Calculated properties

With PET-MAD-S 1.6 (machine-learned potential), we obtain for rhombohedral ZrHfC₂ [R3̄m, #166] (-1% biaxial strain in the (0001) plane) an average volume per atom of 13 A^3/atom.
Calculations on PtNi3Ge2Si2 [Pm] with DFT (PBEsol) yield an electronic DOS in a window of about ±0.2 eV centered on the Fermi energy of 0.298 states/eV per atom.
Calculations on rhombohedral ZrSiC₂ [R3m, #160] (+3.6% biaxial strain in the (0001) plane, other dimensions held) with DFT (PBEsol) yield a ⟨dNN⟩ of 2.006 Å, a shortest C–neighbor distance in the first coordination shell of 1.912 Å and a maximum first-shell bond length around carbon of 2.149 Å.
Calculations on orthorhombic barium monosilicide (BaSi) [Cmcm, #63] with DFT (PBEsol) yield an electronic DOS in a window of about ±0.2 eV centered on the Fermi energy of 0.364 states/eV per atom.
Calculations on triclinic H₁₂CuSnN₂O₆ [P1̄, #2] (+3% biaxial strain in the (100) plane) with PBEsol+D3 (remark: doubtful) yield a directionally averaged hole effective mass (harmonic mean) of 3.370 mₑ.
Calculations on trigonal SnCuAg₂ [P3m1, #156] with SCAN yield an average volume per atom of 18 A^3/atom.
With MEAM (force field), we obtain for cubic Mn₂CoFe [F4̄3m, #216] (+2% biaxial strain in the (111) plane) a total energy per atom referenced to zero strain of 9.571 meV per atom and an average in-plane stress (tensile positive) of 6.336 GPa.
Calculations on monoclinic GaInAsP [Cm, #8] (-3% biaxial strain in the (010) plane, other dimensions held) with HSE06@PBE yield a theoretical min. direct gap of 1.086 eV.
Calculations on Mg2CdZnTe4 [P3m1] (P3m1 order with 10% unlike pairs) with DFT-LDA (remark: doubtful: the cell isn't fully relaxed) yield an average volume per atom of 32 A^3/atom.
Calculations on cubic Pb₃La [Pm3̄m, #221] (on the lattice of LaSn3) with DFT (PBE) (remark: doubtful: the k-mesh, or the interpolation on it, may be too coarse) yield an electronic DOS in a window of about ±0.2 eV centered on the Fermi energy of 0.654 states/eV per atom and an avg. Fermi velocity vF of 5.359 10⁵ m/s.
With PBE0, we obtain for CdMn3Se4 [P3m1] (+2.4% biaxial strain in the (0001) plane) a net magnetization of 1.9 μB per atom.
Calculations on Sr2CuTeO6 [I4/m] with DFT (PBEsol) yield a Voigt–Reuss–Hill shear modulus of 49.10 GPa, an E_VRH of 130.4 GPa, an elastic stiffness coefficient c11 of 237.1 GPa, an elastic stiffness coefficient c12 of 91.48 GPa, an elastic stiffness coefficient c13 of 94.72 GPa and an elastic stiffness coefficient c33 of 139.7 GPa.
With DFT-LDA, we obtain for trigonal PdPtSi [P3m1, #156] an electronic DOS in a window of about ±0.2 eV centered on the Fermi energy of 0.286 states/eV per atom.
Calculations on Nb3TiO8 [C2/m] with MACE-MPA-0 (machine-learned potential) yield an enthalpy of formation of -2.7 eV atom⁻¹.
Calculations on NbSi2C3 [P3m1] (-2.4% biaxial strain in the (11-20) plane) with r2SCAN meta-GGA yield an average volume per atom of 11 A^3/atom.
Calculations on orthorhombic PZT 50/50 (Pb₂ZrTiO₆) [Pmm2, #25] (+2% uniaxial strain along [001]) with HSE06 hybrid DFT yield a theoretical energy gap of 3.7 eV.
With mBJ, we obtain for K2AgSb [Cmcm] a theoretical energy gap of 1.9 eV.
With rev-vdW-DF2, we obtain for In2NP [P-6m2] a mass density of 4.588 g/cm^3, a ⟨dNN⟩ of 2.302 Å, an a-axis length of 3.988 Å, a c lattice constant of 7.218 Å and an average In-site bond length (3 nearest neighbors) of 2.302 Å.
Calculations on orthorhombic VTiO₄ [Cmmm, #65] with DFT (PBEsol) yield an enthalpy of formation of -2.8 eV atom⁻¹.
With r²SCAN+D3(BJ), we obtain for Hf3ZrSe8 [C2/m] (P-3m1 order) a ΔE relative to the C2/m configuration of 0.117 meV per atom.
Calculations on trigonal Pt₂TiSe₆ [P3̄m1, #164] (+2.4% uniaxial strain along [1-100], other dimensions held) with PBE+D3(BJ) yield a ⟨dNN⟩ of 2.540 Å, a shortest Ti–neighbor distance in the first coordination shell of 2.594 Å and a maximum first-shell bond length around titanium of 2.618 Å.
With DFT (PBEsol), we obtain for Zr2Co2PSb [R3m] a conduction-band effective mass of 2.11 mₑ.
With DFT (PBE), we obtain for VCr4P3 [I4/mcm] an a-axis length of 8.895 Å and a c lattice constant of 4.684 Å.
Calculations on trigonal MnCo₂Fe₃ [P3̄m1, #164] with DFT (PBEsol) yield a mass density of 8.525 g/cm^3, a ⟨dNN⟩ of 2.426 Å, an a-axis length of 3.969 Å, a c lattice constant of 4.860 Å and an average Mn-site bond length (14 nearest neighbors) of 2.591 Å.